First-principles data

We ran MACE-MPA-0 (machine-learned potential) on Cs2MoCl4IBr [I4mm] and found that its c44 is 2.93 GPa, its VRH Poisson's ratio is 0.266, its polycrystalline P-wave velocity is 1.718 km s⁻¹, its transverse elastic wave velocity in the polycrystal is 0.970 km s⁻¹ and its elastic Debye temperature θD is 95.54 K.